First-principles data

1. amorphous In-Ga oxide (In:Ga = 3:1), In atom (bonded to 6 O at 2.08 to 2.58 Å), defect-free, quenched sample 2: r²SCAN with semicore states (remark: such values missed their lab check, which had only other elements; a learned potential made the glass; the sign means little, as η is near 1) quadrupole coupling C_Q of ¹¹⁵In -312 MHz